Crystal; Symmetry; System; Theory; Strain energy [meV per atom]; Mean in-plane stress σ∥ (positive = tensile) [GPa]
ordered Sr0.5Ca0.5BiO3; No. 146; (10-10) biaxial strain, ε = -0.75%; r2SCAN; 0.717; -1.023